Simulation summary

DFT (PBEsol) gives CuW [#123] (biaxially strained by -2% in the (001) plane) a volume of 13.4 Å^3/atom.

DFT (PBE) gives Al₂CuNi [#123] (biaxially strained by -4.5% in the (110) plane) a lattice strain Δd/d0 of the (110) planes of 3.228 %.

DFT (PBEsol) gives AgMn3Fe2O8 [R3m] (at 3 GPa) a density of states within about 0.4 eV of the Fermi energy of 0.600 states/eV per atom, a spin polarization P close to the Fermi level of -77.70 % and a maximum atom-resolved spin moment of 3.755 μ_B.

DFT (PBE) gives BLuMn₃Ni [#191] a net magnetization of 1.04 μ_B/atom.

DFT-LDA predicts that PbSSnTe [#25] has a ΔEf of -0.36 eV atom⁻¹.

MACE-MPA-0 (machine-learned potential) predicts that ordered MgS₀.₆Se₀.₂Te₀.₂ [#44] has a bulk modulus B0 of 48 GPa.

MACE-MPA-0 (machine-learned potential) predicts that GeO₂TeTi [#107] (remark: doubtful: it relaxed to a cell whose proportions differ from the given one's by over 8%) has a bulk modulus B0 of 52 GPa.

DFT-LDA predicts that Br₄CMg₄ [#139] (remark: doubtful: it includes the strain energy of another functional's geometry) has a ΔEf of -0.90 eV atom⁻¹.

HSE06@PBE predicts that ordered InSe₀.₅S₀.₅ [#187] has a calculated electronic band gap of 1.16 eV.

r2SCAN meta-GGA predicts that clinoenstatite (magnesium metasilicate) (+1.6% (010) biaxial strain, out-of-plane dimension fixed) has an electron effective mass of 0.43 m_0.

DFT (PBE) predicts that VMo2CrN4 [P-6m2] (+3.6% shear strain between [11-20] and [0001]) has a calculated electronic band gap of 0.00 eV.

PBE+D3(BJ) predicts that CdO₆Sn₅ [#25] (-4.5% (001) biaxial strain, out-of-plane dimension fixed) has a density of states within about 0.4 eV of the Fermi energy of 0.132 states/eV per atom, an E_strain of 41.88 meV/atom and a mean in-plane stress σ∥ (positive = tensile) of -9.822 GPa.